Calculated properties

## Ag3In2CoO6 (C2/m)
r2SCAN meta-GGA results
theoretical min. direct gap: 1.373 eV

## ZnCd3Se4 (P3m1)
PET-OMat-S (machine-learned potential) results
volume per atom: 28.3 A^3/atom

## SiSn (P6_3/mmc)
GGA-PBE results
volume per atom: 23.3 A^3/atom

## In2AsSb (P-4m2), on the lattice of In2PSb
DFT-LDA results
bulk modulus B: 66 GPa

## NaSb2NbO6 (P4mm), at 4 GPa
PBE+D3(BJ) results
remark: doubtful
shortest Sb–neighbor distance in the first coordination shell: 2.006 Å

## NbSiC2 (P3m1)
GGA-PBEsol results
heat of formation: 0.13 eV atom⁻¹

## Nb2YLaO8 (C2), +4.5% biaxial strain in the (010) plane
MACE-MPA-0 (machine-learned potential) results
strain-induced change in total energy: 38.25 meV per atom
mean biaxial stress (tension positive): 8.943 GPa

## Sn5C4Ge (R3m), +1.5% biaxial strain in the (0001) plane
rev-vdW-DF2 results
DOS within ~0.2 eV of EF: 0.158 states/eV per atom
strain-induced change in total energy: 1.679 meV per atom
mean biaxial stress (tension positive): 1.546 GPa

## NaKF2 (R-3m)
PBE0@PBE results
theoretical min. direct gap: 9.160 eV

## VGaO4 (Cmmm)
RPBE results
theoretical electronic band gap: 0.51 eV

## GaInAs2 (P4/mmm)
r2SCAN meta-GGA results
DOS within ~0.2 eV of EF: 0.357 states/eV per atom
mean Fermi speed: 9.078 10⁵ m/s

## Ru9MoNb2 (P4/mmm)
r2SCAN meta-GGA results
cell length a: 3.856 Å
c-axis length: 11.61 Å
density: 11.46 g cm⁻³
mean nearest-neighbor separation: 2.708 Å
shortest Mo–neighbor distance in the first coordination shell: 2.692 Å
maximum first-shell Mo–neighbour separation r_max: 2.727 Å